Computed values

| Crystal | Symmetry | Method | Cell volume per atom [Å³ per atom] |
|---|---|---|---|
| Ag4Mn3O8 | R32, no. 155 | r2SCAN+U | 12.1 |
| Co2Pd3 | R-3m, no. 166 | DFT-r2SCAN | 13.5 |
| La3Y9Sc7Al12SbO48 | R3, no. 146 | DFT-r2SCAN | 12.1 |
| MgSn2S4 | Fd-3m | DFT-r2SCAN | 23.7 |
| GeSb2Te4 | Pnma, no. 62 | DFT-r2SCAN | 33.1 |
| PoTe | P-3m1, no. 164 | r2SCAN+rVV10 | 35.6 |
| Na16Tl4GeTe12 | I23, no. 197 | DFT-HSE06 | 30.9 |
| LiPrO2 | P21/c, no. 14 | DFT-r2SCAN | 12.7 |
| BeCrP2O7 | P21 | r2SCAN+U | 11.8 |
| Ni2GaO4 | Pmma, no. 51 | DFT-r2SCAN | 9.9 |
| CsTa3O8 | Cmcm, no. 63 | DFT-HSE06 | 16.5 |
| Rb2NiF5 | P4/mmm, no. 123 | r2SCAN+U | 18.0 |
| BaPd | Pm-3m, no. 221 | DFT-r2SCAN | 29.0 |
| C12H11BNF3 | P1, no. 1 | r2SCAN+rVV10 | 9.7 |
| ScZrNb4Cu3 | P4/nmm, no. 129 | DFT-r2SCAN | 16.8 |
| BiTeI | R-3m, no. 166 | r2SCAN+rVV10 | 38.8 |
| Zr6Bi2P | P-62m, no. 189 | DFT-r2SCAN | 22.1 |
| NiCu3Zn2 | P4/mmm, no. 123 | revTPSS | 11.6 |
| Cs2NaNiPd2RhTe6 | C2/m, no. 12 | r2SCAN+rVV10 | 29.6 |
| LiCr(TeO3)2 | I-42d, no. 122 | r2SCAN+U | 14.7 |
| Gd2Si3O9 | P63/mcm, no. 193 | DFT-r2SCAN | 13.7 |
| ZnGaPS | P3m1, no. 156 | DFT-r2SCAN | 20.0 |
| MgZrTi2N4 | P4/mmm, no. 123 | DFT-r2SCAN | 10.3 |
| Nb2MoPb5Te2 | P4/mmm, no. 123 | r2SCAN+rVV10 | 26.3 |
| Li2PdAg2 | R-3m, no. 166 | rev-vdW-DF2 | 15.4 |
| Cs5NiO2(O2)2 | P-1, no. 2 | r2SCAN+U | 24.9 |
| Cu2Hg3Ga2S2Cl6 | P-1 | HSEsol | 28.9 |
| BeGa4Se7 | P1, no. 1 | HSEsol | 22.8 |
| LiCaCuSiS4 | P21/c, no. 14 | DFT-r2SCAN | 19.8 |
| Ir4Si5 | P-4c2 | DFT-r2SCAN | 14.9 |
| Zn4TeO7 | F-43m, no. 216 | DFT-r2SCAN | 13.1 |
| OsPtBeSi | P21, no. 4 | DFT-r2SCAN | 12.6 |